Calculated properties

Formula	Space group	Case	Method	Remark	Formation enthalpy [eV]
TlIn4I5	R-3m	neutral In on the I site (site 1 of 3), 30-atom cell, from the pure elements	MS0	doubtful: it includes the strain energy of another functional's geometry	2.77
IrWO5	Amm2	neutral W on the Ir site, 28-atom cell, from the pure elements	DFT-PBEsol	-	-5.17
Sc4InAlN6	Pm	neutral Sc vacancy (site 1 of 4), 24-atom cell, from the pure elements	r²SCAN+rVV10	doubtful: it includes the strain energy of another functional's geometry	9.88
RbMgCl3	P63/mmc	neutral Rb vacancy (site 2 of 2), 40-atom cell, from the pure elements	r²SCAN+D3(BJ)-ATM	doubtful: it includes the strain energy of another functional's geometry	6.17